Computed values

1. Br-covered Mo(211) at a coverage of 1.0 Br atoms/nm², starting from the clean surface, reaction 1/2 Br2(g) → Br(surface), 0.97 nm² supercell: RPBE//r2SCAN+rVV10 (remark: r2SCAN+rVV10 missed its lab check; r2SCAN+rVV10's magnetism here may be an artefact) mean ΔE_rxn from zero up to this coverage -2.65 eV
2. NbN(100) from a bare start, with 5.2 N per nm² substituted, each by 3 F, reaction N(surface) + 3 HF(g) → 3 F(surface) + NH3(g), 0.78 nm² supercell: RPBE//r2SCAN+rVV10 (remark: not checked against measurements; a rebuilt layer, which a real surface needn't reach; the slab may be too thin) mean ΔE_rxn from zero up to this coverage -2.50 eV, average ΔE of reaction over the coverage range from 2.6 per nm² to the present coverage -2.03 eV
3. Cl-covered ZrN(100) at a coverage of 9.5 Cl atoms/nm², starting from the clean surface, reaction HCl(g) → Cl(surface) + 1/2 H2(g), 0.84 nm² supercell: RPBE//r2SCAN+rVV10 (remark: not checked against measurements) mean ΔE_rxn from zero up to this coverage -1.26 eV
4. Br-covered Ru(10-10) at a coverage of 1.1 Br atoms/nm², starting from the clean surface, reaction Br(g) → Br(surface), 0.92 nm² supercell: rev-vdW-DF2//r2SCAN+rVV10 (remark: r2SCAN+rVV10 missed its lab check; r2SCAN+rVV10's magnetism here may be an artefact) mean ΔE_rxn from zero up to this coverage -3.74 eV
5. N-covered Ag(111) at a coverage of 10.4 N atoms/nm², starting from the clean surface, reaction N(g) → N(surface), 0.86 nm² supercell: r2SCAN+rVV10 (remark: this method missed its lab check; a rebuilt layer, which a real surface needn't reach) mean ΔE_rxn from zero up to this coverage -2.31 eV
6. GaN(0001) with 75% of the surface Ga atoms terminated by NH2 and 25% by NH3, after adsorption of 7.6 HF/nm², reaction HF(g) → HF(surface, split or whole), 1.05 nm² supercell: RPA@PBEsol//r2SCAN+rVV10 (remark: not checked against measurements; the polar slab has an unscreened field) mean ΔE_rxn from zero up to this coverage -1.22 eV
7. rearranged form of amorphous SiO2 with free OH, after adsorbing 4.1 HCl per nm², reaction HCl(g) → HCl(surface, split or whole), 1.45 nm² cell: r2SCAN+rVV10 (remark: not checked against measurements; a rebuilt layer, which a real surface needn't reach; its edge-sharing tetrahedra may be unusually reactive; one patch of a glass that a learned potential made) mean ΔE_rxn from zero up to this coverage -0.96 eV, average ΔE of reaction over the coverage range from 2.8 per nm² to the present coverage -0.33 eV
8. diamond(100)-(2×1), with one H on each dimer atom, after replacing 4.0 H per nm² by F, reaction H(surface) + HF(g) → F(surface) + H2(g), 1.01 nm² cell: HSE06//r2SCAN+rVV10 (remark: r2SCAN+rVV10 missed its lab check on metals) mean ΔE_rxn from zero up to this coverage 0.86 eV, average ΔE of reaction over the coverage range from 1.0 per nm² to the present coverage 0.86 eV
9. initially bare In0.5Ga0.5As(110), after adsorbing 4.1 Cl per nm², reaction Cl(g) → Cl(surface), 1.46 nm² cell: RPBE//r2SCAN+rVV10 (remark: r2SCAN+rVV10 missed its lab check on metals; a rebuilt layer, which a real surface needn't reach; the alloy is an ordered stand-in) mean ΔE_rxn from zero up to this coverage -2.75 eV
10. cubic TaN(100), initially unterminated, after 5.2 N/nm² were exchanged for 3 F each, reaction N(surface) + 3 HF(g) → 3 F(surface) + NH3(g), 0.77 nm² supercell: RPBE//r2SCAN+rVV10 (remark: not checked against measurements; a rebuilt layer, which a real surface needn't reach; r2SCAN+rVV10's magnetism here may be an artefact; the slab may be too thin; the starting surface has a lower form) mean ΔE_rxn from zero up to this coverage -3.66 eV, average ΔE of reaction over the coverage range from 2.6 per nm² to the present coverage -3.67 eV
11. H-capped 4H-SiC(000-1) with 9.2 H per nm² swapped for Cl (one H on every top C before exchange), reaction H(surface) + 1/2 Cl2(g) → Cl(surface) + 1/2 H2(g), 0.98 nm² supercell: rev-vdW-DF2//r2SCAN+rVV10 (remark: r2SCAN+rVV10 missed its lab check on metals; a rebuilt layer, which a real surface needn't reach; on the hexagonally stacked one of this polytype's two terraces) mean ΔE_rxn from zero up to this coverage -0.07 eV
12. reconstructed clean C54-TiSi2(001) after adsorption of 0.6 F per nm², reaction HF(g) → F(surface) + 1/2 H2(g), 1.57 nm² supercell: r2SCAN+rVV10 (remark: not checked against measurements; a rebuilt layer, which a real surface needn't reach) mean ΔE_rxn from zero up to this coverage -1.96 eV
13. initially bare rutile TiO2(110), after replacing 3.5 O per nm² by S, reaction O(surface) + H2S(g) → S(surface) + H2O(g), 1.15 nm² cell: r2SCAN+rVV10 (remark: not checked against measurements; sensitive to the slab's thickness) mean ΔE_rxn from zero up to this coverage 0.61 eV, average ΔE of reaction over the coverage range from 2.6 per nm² to the present coverage 0.51 eV
14. previously adsorbate-free (110) face of rutile-structure GeO2 in which 2 bromine atoms take the place of each of 3.7 oxygen atoms per nm², reaction O(surface) + 2 HBr(g) → 2 Br(surface) + H2O(g), 1.07 nm² supercell: HSE06//r2SCAN+rVV10 (remark: not checked against measurements; a rebuilt layer, which a real surface needn't reach; sensitive to the slab's thickness; this coverage is unstable against its neighbours, or a lower structure was missed) mean ΔE_rxn from zero up to this coverage -0.40 eV, average ΔE of reaction over the coverage range from 2.8 per nm² to the present coverage 0.43 eV
15. S adsorbed on clean Ge(100)-p(2×2) with tilted dimers, 1.6 atoms/nm², reaction H2S(g) → S(surface) + H2(g), 1.28 nm² supercell: RPA@PBEsol//r2SCAN+rVV10 (remark: r2SCAN+rVV10 missed its lab check on metals; a rebuilt layer, which a real surface needn't reach) mean ΔE_rxn from zero up to this coverage -0.84 eV
16. β-Si3N4(0001) with 6.0 NH2 and 6.0 NH per nm², after adsorbing 0.7 HF per nm², reaction HF(g) → HF(surface, split or whole), 1.50 nm² cell: HSE06//r2SCAN+rVV10 (remark: not checked against measurements) mean ΔE_rxn from zero up to this coverage -1.15 eV
17. O-covered GaAs(110) at a coverage of 26.6 O atoms/nm², starting from the clean surface, reaction 1/2 O2(g) → O(surface), 1.35 nm² supercell: RPBE//r2SCAN+rVV10 (remark: r2SCAN+rVV10 missed its lab check on metals; a rebuilt layer, which a real surface needn't reach) mean ΔE_rxn from zero up to this coverage -1.96 eV, average ΔE of reaction over the coverage range from 17.7 per nm² to the present coverage -1.92 eV
18. Cl-covered Co(0001) at a coverage of 6.3 Cl atoms/nm², starting from the clean surface, reaction HCl(g) → Cl(surface) + 1/2 H2(g), 0.63 nm² supercell: rev-vdW-DF2//r2SCAN+rVV10 (remark: r2SCAN+rVV10 missed its lab check) mean ΔE_rxn from zero up to this coverage -1.49 eV
19. asymmetric-dimer Si0.5Ge0.5(100)-p(2×2) dosed from the pristine state to 0.8 adsorbed O per nm², reaction H2O(g) → O(surface) + H2(g), 1.23 nm² supercell: RPBE//r2SCAN+rVV10 (remark: r2SCAN+rVV10 missed its lab check on metals; a rebuilt layer, which a real surface needn't reach; one random arrangement of the alloy) mean ΔE_rxn from zero up to this coverage -0.84 eV
20. rutile SnO2 (110), bare to start, with adsorbed H at 9.3 per nm², reaction H(g) → H(surface), 1.29 nm² supercell: RPBE//r2SCAN+rVV10 (remark: not checked against measurements; a rebuilt layer, which a real surface needn't reach; sensitive to the slab's thickness) mean ΔE_rxn from zero up to this coverage -2.88 eV
21. initially bare tetragonal SrTiO3(001), SrO-ended, after adsorbing 7.4 HF per nm², reaction HF(g) → HF(surface, split or whole), 1.21 nm² cell: HSE06//r2SCAN+rVV10 (remark: not checked against measurements; a rebuilt layer, which a real surface needn't reach) mean ΔE_rxn from zero up to this coverage -1.71 eV, average ΔE of reaction over the coverage range from 5.0 per nm² to the present coverage -1.42 eV
22. W(110)-(2×1)-O (0.5 ML, threefold hollow sites) after adsorption of 21.2 F atoms/nm², reaction HF(g) → F(surface) + 1/2 H2(g), 1.13 nm² supercell: RPBE//r2SCAN+rVV10 (remark: r2SCAN+rVV10 missed its lab check; a rebuilt layer, which a real surface needn't reach) mean ΔE_rxn from zero up to this coverage -0.30 eV
23. AlN(0001) with 75% of the surface Al atoms terminated by NH2 and 25% by NH3, after adsorption of 2.0 HCl/nm², reaction HCl(g) → HCl(surface, split or whole), 1.00 nm² supercell: rev-vdW-DF2//r2SCAN+rVV10 (remark: not checked against measurements; a rebuilt layer, which a real surface needn't reach; the polar slab has an unscreened field) mean ΔE_rxn from zero up to this coverage -1.47 eV, average ΔE of reaction over the coverage range from 1.0 per nm² to the present coverage -1.57 eV
24. S-covered Rh(111) at a coverage of 5.4 S atoms/nm², starting from the clean surface, reaction H2S(g) → S(surface) + H2(g), 0.75 nm² supercell: rev-vdW-DF2//r2SCAN+rVV10 (remark: r2SCAN+rVV10 missed its lab check; r2SCAN+rVV10's magnetism here may be an artefact) mean ΔE_rxn from zero up to this coverage -2.28 eV
25. S-covered Au(100) at a coverage of 3.0 S atoms/nm², starting from the clean surface, reaction S(g) → S(surface), 1.34 nm² supercell: RPBE//r2SCAN+rVV10 (remark: r2SCAN+rVV10 missed its lab check) mean ΔE_rxn from zero up to this coverage -3.19 eV
26. O-covered InP(110) at a coverage of 12.2 O atoms/nm², starting from the clean surface, reaction H2O(g) → O(surface) + H2(g), 1.47 nm² supercell: HSE06//r2SCAN+rVV10 (remark: r2SCAN+rVV10 missed its lab check on metals; a rebuilt layer, which a real surface needn't reach) mean ΔE_rxn from zero up to this coverage -0.33 eV
27. F-covered Nb(110) at a coverage of 26.1 F atoms/nm², starting from the clean surface, reaction HF(g) → F(surface) + 1/2 H2(g), 0.92 nm² supercell: r2SCAN+rVV10 (remark: this method missed its lab check; a rebuilt layer, which a real surface needn't reach) mean ΔE_rxn from zero up to this coverage -1.67 eV
28. initially bare monoclinic WO3 (001) surface at a HCl coverage of 2.8 nm⁻², reaction HCl(g) → HCl(surface, split or whole), 1.08 nm² supercell: r2SCAN+rVV10 (remark: not checked against measurements) mean ΔE_rxn from zero up to this coverage -0.92 eV, average ΔE of reaction over the coverage range from 1.8 per nm² to the present coverage -0.92 eV
29. initially bare Si(100), with buckled dimers (p(2×2)), after adsorbing 13.5 S per nm², reaction H2S(g) → S(surface) + H2(g), 1.18 nm² cell: RPBE//r2SCAN+rVV10 (remark: r2SCAN+rVV10 missed its lab check on metals; a rebuilt layer, which a real surface needn't reach) mean ΔE_rxn from zero up to this coverage -1.02 eV
30. initially clean α-Al2O3(1-102) after 1:2 replacement of oxygen by chlorine (1.6 O nm⁻² replaced), reaction O(surface) + Cl2(g) → 2 Cl(surface) + 1/2 O2(g), 1.22 nm² supercell: rev-vdW-DF2//r2SCAN+rVV10 (remark: not checked against measurements; a rebuilt layer, which a real surface needn't reach) mean ΔE_rxn from zero up to this coverage -0.50 eV
31. initially bare Al(100), after adsorbing 9.4 Br per nm², reaction Br(g) → Br(surface), 1.27 nm² cell: RPBE//r2SCAN+rVV10 (remark: r2SCAN+rVV10 missed its lab check; a rebuilt layer, which a real surface needn't reach) mean ΔE_rxn from zero up to this coverage -2.62 eV
32. NiSi(010) (Pnma, b < a and b < c) with 0.9 O atoms per nm² adsorbed on the clean surface, reaction 1/2 O2(g) → O(surface), 1.13 nm² supercell: r2SCAN+rVV10 (remark: not checked against measurements; a rebuilt layer, which a real surface needn't reach; the starting surface has a lower form) mean ΔE_rxn from zero up to this coverage -3.77 eV